With GFN1-xTB (tight binding), we obtain for AlB3N2P2 (P3m1) (at 1 GPa) an average volume per atom of 10 Å³ per atom.
Calculations on NbTi₂MoN₄ (P4/mmm, No. 123) (external pressure of 2 GPa) with DFT (PBEsol) yield an a of 3.021 Å, a cell parameter along the c axis of 8.519 Å, a density of 7.273 g/cm^3, an average distance from each atom to its closest neighbor of 2.111 Å, a minimum first-shell coordination distance d_min of Ti of 2.080 Å and a longest Ti bond length in the first coordination shell of 2.179 Å.
Calculations on Hf₃Si₃N₈ (R3, No. 146) with PET-MAD-S 1.6+D3(BJ) (machine-learned potential) yield a G_Hill of 85.30 GPa, a VRH Young's modulus of 217.1 GPa, an elastic tensor component C11 of 260.1 GPa, an elastic tensor component C12 of 93.25 GPa, an elastic tensor component C13 of 89.18 GPa and an elastic tensor component C33 of 390.0 GPa.
Calculations on Li₃SbTe₃S (R3m, No. 160) with SevenNet-l3i5 (machine-learned potential) (remark: without LO-TO splitting) yield a highest Γ-point phonon frequency of 378 cm^-1.